DFT results

H_i near the HfO2/SiO2/Si0.75Ge0.25(001) interface (Si0.75Ge0.25 strained to Si), 0.5 Å into the Si0.75Ge0.25 from interface 4, the lower (001) face of Si0.75Ge0.25 against SiO2, bonded to 1 Si at charge +1, bonded to 1 Si at charge -1; HISS (remark: one site in one model; the same calculation in HSE06 missed its lab check); Fermi level position above the Si0.75Ge0.25 VBM where the stable charge state changes between +1 and -1: 0.65 eV
interstitial H near the interface of SiO2 on Si0.75Ge0.25(001) strained to Si, 8.3 Å into the Si0.75Ge0.25 from interface 1, bonded to 1 Ge + 1 Si at charge +1, bonded to 1 Si at charge -1; TASK (remark: one site in one model; a metastable level in HSE06; the same calculation in HSE06 missed its lab check); Fermi level position above the Si0.75Ge0.25 VBM where the stable charge state changes between +1 and 0: 0.47 eV; Fermi level position above the Si0.75Ge0.25 VBM where the stable charge state changes between 0 and -1: 0.17 eV
V_Ge near the interface of Si0.75Ge0.25 grown pseudomorphically on Si(001), 7.6 Å into the Si0.75Ge0.25 from interface 1, at a site bonded to 2 Ge + 2 Si; HSE06 hybrid DFT (remark: one site in one model; one charge is only metastable; this method missed its lab check); Fermi level position above the Si0.75Ge0.25 VBM where the stable charge state changes between +2 and +1: -0.18 eV; CTL (+2/+1) depth below the Si0.75Ge0.25 CBM: 1.10 eV; defect level (+2/+1) above E_V of silicon: 0.08 eV; E_C − E_t (+2/+1, Si): 1.05 eV; Fermi level position above the Si0.75Ge0.25 VBM where the stable charge state changes between +1 and 0: -0.11 eV; CTL (+1/0) depth below the Si0.75Ge0.25 CBM: 1.02 eV